Computed values

r²SCAN gives CsReF6 (R-3) an average Cs vibrational frequency ωav of 57 1/cm, an average Re vibrational frequency ωav of 181 1/cm and an average F vibrational frequency ωav of 296 1/cm.
r²SCAN predicts that ZnSiF6 (R-3, No. 148) has an average Zn vibrational frequency ωav of 186 1/cm, an average Si vibrational frequency ωav of 565 1/cm and an average F vibrational frequency ωav of 364 1/cm.
r²SCAN+U predicts that BaMnB2O5 (P21/c, No. 14) has an average Ba vibrational frequency ωav of 103 1/cm, an average Mn vibrational frequency ωav of 201 1/cm, an average B vibrational frequency ωav of 893 1/cm and an average O vibrational frequency ωav of 484 1/cm.
r²SCAN gives ZnSnF6 (R-3, No. 148) an average Zn vibrational frequency ωav of 190 1/cm, an average Sn vibrational frequency ωav of 222 1/cm and an average F vibrational frequency ωav of 305 1/cm.
r²SCAN predicts that Nd2O2(O2) (C2/m, No. 12) has an average Nd vibrational frequency ωav of 148 1/cm and an average O vibrational frequency ωav of 393 1/cm.
r²SCAN+rVV10 gives PrOBr (P4/nmm, No. 129) an average Pr vibrational frequency ωav of 138 1/cm, an average O vibrational frequency ωav of 407 1/cm and an average Br vibrational frequency ωav of 109 1/cm.
r²SCAN+rVV10 gives hexagonal BaBr2 (P-62m) an average Ba vibrational frequency ωav of 80 1/cm and an average Br vibrational frequency ωav of 92 1/cm.
r²SCAN gives L12 Pt3In (Pm-3m) an average Pt vibrational frequency ωav of 105 1/cm and an average In vibrational frequency ωav of 138 1/cm.
r²SCAN predicts that Cs2Li3GaO4 (Ibam) has an average Cs vibrational frequency ωav of 74 1/cm, an average Li vibrational frequency ωav of 425 1/cm, an average Ga vibrational frequency ωav of 244 1/cm and an average O vibrational frequency ωav of 365 1/cm.
r²SCAN+rVV10 predicts that BaSrMgSe3 (Pnma) has an average Ba vibrational frequency ωav of 88 1/cm, an average Sr vibrational frequency ωav of 102 1/cm, an average Mg vibrational frequency ωav of 265 1/cm and an average Se vibrational frequency ωav of 123 1/cm.
r²SCAN gives BaAuSn3 (I4mm) an average Ba vibrational frequency ωav of 67 1/cm, an average Au vibrational frequency ωav of 73 1/cm and an average Sn vibrational frequency ωav of 106 1/cm.
r²SCAN predicts that AlN (Fm-3m) has an average Al vibrational frequency ωav of 400 1/cm and an average N vibrational frequency ωav of 600 1/cm.
r²SCAN+U gives NiRuF6 (R-3, No. 148) an average Ni vibrational frequency ωav of 227 1/cm, an average Ru vibrational frequency ωav of 277 1/cm and an average F vibrational frequency ωav of 323 1/cm.
r²SCAN+U predicts that CaCoSi2O6 pyroxene has an average Ca vibrational frequency ωav of 212 1/cm, an average Co vibrational frequency ωav of 212 1/cm, an average Si vibrational frequency ωav of 584 1/cm and an average O vibrational frequency ωav of 504 1/cm.
r²SCAN gives Ag2ZnSiSe4 (I-4, No. 82) an average Ag vibrational frequency ωav of 71 1/cm, an average Zn vibrational frequency ωav of 140 1/cm, an average Si vibrational frequency ωav of 354 1/cm and an average Se vibrational frequency ωav of 153 1/cm.
r²SCAN gives ordered In0.5Ga0.5F2 (C2/c, No. 15) an average In vibrational frequency ωav of 62 1/cm, an average Ga vibrational frequency ωav of 252 1/cm and an average F vibrational frequency ωav of 286 1/cm.